{"compound": "MgSc2Mn", "space_group": "P4/mmm", "method": "PBEsol", "density of states within about 0.4 eV of the Fermi level [states/eV per atom]": 0.999, "spin polarisation near the Fermi level [%]": -39.73, "largest spin moment on one atom [μB]": 1.110}
{"compound": "LaIr2O6", "space_group": "P-31m", "system": "neutral Ir vacancy, 27-atom cell", "method": "mBEEF", "density of states within about 0.4 eV of the Fermi level [states/eV per atom]": 0.552, "spin polarisation near the Fermi level [%]": 10.05, "net spin moment of the cell [μB]": 5.723, "largest spin moment on one atom [μB]": 1.081}
{"compound": "La₂Co₃CuAs₄", "space_group": "#115", "system": "point defect Al_As (site 2 of 3), 12.5% Al", "method": "PBEsol", "density of states within about 0.4 eV of the Fermi level [states/eV per atom]": 0.685, "spin polarisation near the Fermi level [%]": -16.58, "net spin moment of the cell [μB]": 1.426, "largest spin moment on one atom [μB]": 0.673}
{"compound": "BaMnIrAs₂", "space_group": "#119", "method": "PBEsol", "remark": "not the ground state", "density of states within about 0.4 eV of the Fermi level [states/eV per atom]": 0.680, "spin polarisation near the Fermi level [%]": -17.92, "largest spin moment on one atom [μB]": 2.502}
{"compound": "RhCo4", "space_group": "P-6m2", "method": "PBEsol", "density of states within about 0.4 eV of the Fermi level [states/eV per atom]": 1.114, "spin polarisation near the Fermi level [%]": -27.55, "largest spin moment on one atom [μB]": 1.846}
{"compound": "Sr2CrO3", "space_group": "Immm", "method": "PBEsol", "density of states within about 0.4 eV of the Fermi level [states/eV per atom]": 0.318, "spin polarisation near the Fermi level [%]": 58.47, "largest spin moment on one atom [μB]": 2.466}
{"compound": "WGeSi", "space_group": "#107", "system": "point defect Oᵢ⁰, 36-atom cell", "method": "HSE06", "density of states within about 0.4 eV of the Fermi level [states/eV per atom]": 0.119}
{"compound": "ScPtPdNi", "space_group": "#47", "method": "N12", "density of states within about 0.4 eV of the Fermi level [states/eV per atom]": 0.911, "spin polarisation near the Fermi level [%]": -9.96, "largest spin moment on one atom [μB]": 0.149}